First-principles data

At the PBE0-D3(BJ) level, the gas-phase reaction Ag(OEt) → Ag + OEt shows a reactant Ag-O distance to the leaving group of 2.028 angstrom, a total Mayer-Wiberg bond order to the leaving ligand of 0.65, a relaxed force constant of the dissociating bond of 192 N/m, a Bader charge of the leaving ligand in the reactant of -0.55 e and a De (frozen fragment geometries) of 168 kJ/mol.